Calculated properties

Substitutional gold on the iridium site in Ti2IrSi2 [P4/mbm] (1 in 8) was studied in BLYP, where its electronic DOS in a window of about ±0.4 eV centered on the Fermi energy equals 0.572 states/eV per atom.
Within hybrid DFT (HSE06), substitutional bismuth on the tantalum site in Sr3Ta2O7 [I4/mmm] (1 in 4) is found to have an electronic DOS in a window of about ±0.4 eV centered on the Fermi energy of 0.236 states/eV per atom.
Within DFT-PBEsol, Mn2VCo6Ge3 [Immm] is found to have an electronic DOS in a window of about ±0.4 eV centered on the Fermi energy of 0.617 states/eV per atom, a spin polarization ratio near the Fermi energy of 25.87 %, a modulus of rigidity (Hill average) of 96.03 GPa, a VRH-averaged elastic modulus E of 251.8 GPa, a Γ-point frequency of the computational cell's topmost phonon branch of 292.1 cm^-1 and a maximum spin magnetic moment on a single atom of 3.118 μB.
Within DFT-PBEsol, a neutral niobium-on-molybdenum antisite defect (site 1 of 3) in NbMo7 [R-3m] (32-atom cell) is found to have an electronic DOS in a window of about ±0.4 eV centered on the Fermi energy of 0.531 states/eV per atom.